{"formula": "Ge1 Nb2 Se1(100) surface", "sg": "Imm2", "case": "3.4 Å film", "xc": "PET-MAD-S 1.6 (machine-learned potential)", "surface energy [J/m2]": 1.44}